Calculated properties

[a model fitted to full electron-phonon transport (PBEsol, on bands fitted to HSE06's)] chalcopyrite LiInSe2 (I-42d): optimal orientation-averaged n-type S²σ from a model fitted to full e-ph matrix elements = 4.2 μW/(cm K²)
[BSE on r2SCAN] rhombohedral BaSnF6 (#148): linear dichroism in F K-edge XAS = 0.69 Mb, BSE depth of the lowest-energy F K-edge XAS peak below the CBM = 3.1 eV